Calculations on ZnHgSSe (P3m1) (ε_biax = -4.5% in the (10-10) plane) with rVV10+U (remark: doubtful: the gap is so narrow that the bands may be crossed or inverted) yield a computed lowest direct bandgap of 0.116 eV.
With PET-OMAD-S (machine-learned potential), we obtain for ordered Ta₀.₅Nb₀.₅C (Cm) a formation energy per atom of -0.66 eV/atom.